First-principles data

We ran revTPSS on Se-site P (next to 2 Mo and 1 W) in a sheet of MoS4Se2W2 (1 in 6) (remark: doubtful: the moment doesn't fit the electron count, so bands are partly filled on this k-mesh) and found that its total spin moment per cell is 0.555 Bohr magnetons and its largest on-site spin moment is 0.058 Bohr magnetons.
We ran GGA-PBEsol on a sheet of SnBiSbTe4 and found that its a-axis lattice constant is 4.321 angstrom and its vertical distance between the top and bottom atoms is 11.08 angstrom.
We ran HSE on Ti-site Al (site 4 of 4) in O2Ti (C2) (25% Al) and found that its calculated widest gap in the density of states around E_F is 3.162 eV, its calculated energy separation between the highest filled and lowest empty states is 1.804 eV, its total spin moment per cell is 1 Bohr magnetons and its largest on-site spin moment is 0.437 Bohr magnetons. Experiment gives undoped O2Ti (phase not stated) a band gap of 3.0 eV (bulk).
We ran r2SCAN0 on a sheet of CdCl2-type NiCl2 (R-3m) (1 layer) and found that its magnetic moment per atom is 0.67 μB/atom.